PBEsol ΔSCF on r2SCAN+rVV10 geometries run on bare wurtzite ZnO(10-10), surface Zn atom (bonded to 3 O, and to Si of the adsorbate; 0.3 Å above the adsorbate-free surface's top heavy atom) beside the adsorbed product of the step SiCl3* → SiCl2* + Cl* (earlier: Si2Cl6 dissociates at its bond to SiCl3; SiCl3 = trichlorosilyl), coverage 0.75 per nm² (remark: its lab check passed, but had no case like this; the product may have lower forms) finished: Zn 2p3/2 BE shift from the substrate signal = 0.51 eV